DFT results

crystal  system  theory  remark  TS energy relative to separated reactants [eV]  transition-state energy relative to the adsorbed state [eV]  inhibitor-induced shift in transition-state energy (inhibited minus uninhibited surface, each at its best site) [eV]  ΔE_rxn (separated reactants → adsorbed products) [eV]  ΔE_rxn (separated reactants → separated products) [eV]
non-crystalline SiO2 with 4.1 surface OH groups per square nanometer  reaction Ru(tmm)(CO)3 → Ru(tmm)(CO)2* + CO (Ru(tmm)(CO)3 = tricarbonyl(trimethylenemethane)ruthenium) at a full inhibitor layer of (tert-butyl)(dimethylamino)dimethylsilane (bound by SiMe2(tBu)(NMe2) + H* → SiC6H15* + C2H7N; 2.1 per nm²), less one molecule per cell,, slab cell with a surface area of 1.45 nm²  rev-vdW-DF2//r2SCAN+rVV10  not checked against measurements; one patch of a glass that a learned potential made; the slab has a lower form  1.27  1.83  0.19  1.10  1.27